Computed values

Crystal & Space group & Method & ΔH$_{mix}$ relative to MgSb$_2$ (Pna21) and MgAs$_2$ (Pna21) [meV per atom] \\
\hline
As7 Mg4 Sb1 & No. 1 & WC & 5.744 \\